DFT results

cubic La<sub>2</sub>O<sub>3</sub> (Ia-3), Ag incorporated on the La sublattice (Ag<sub>La</sub>), on the 24d site with 6 O neighbours at a mean 2.45 Å
functional: DD-RSH-CAM
remark: this charge state isn't settled
distance between Ag and its nearest neighbor O in the -1 charge state: 2.15 Å
displacement of Ag from the lattice site in charge state -1: 0.63 Å
distance between Ag and its nearest neighbor O in the -2 charge state: 2.31 Å
displacement of Ag from the lattice site in charge state -2: 0.71 Å
distance between Ag and its nearest neighbor O in the -4 charge state: 2.53 Å
displacement of Ag from the lattice site in charge state -4: 1.26 Å

wurtzite BeO (P63mc), interstitial Ag
functional: HSE06
remark: this charge state isn't settled
distance between Ag and its nearest neighbor O in the -3 charge state: 2.06 Å
distance between Ag and its nearest neighbor O in the -4 charge state: 2.05 Å

tetragonal PbTiO<sub>3</sub>, Ag incorporated on the Ti sublattice (Ag<sub>Ti</sub>)
functional: HSE06
remark: this charge state isn't settled
distance between Ag and its nearest neighbor O in the -2 charge state: 2.13 Å
displacement of Ag from the lattice site in charge state -2: 0.03 Å
distance between Ag and its nearest neighbor O in the -3 charge state: 2.16 Å
displacement of Ag from the lattice site in charge state -3: 0.34 Å